Computed values

DFT (r2SCAN) gives Mn2FeAl3 (space group P4/mmm) (+1% biaxial strain in the (001) plane) a magnetic moment of 0.0 μB per atom.
DFT (r2SCAN) predicts that KMnBiCl6 (space group P312) (spins alternating (10-11) planes) has a mean atomic volume of 30 Å^3/atom.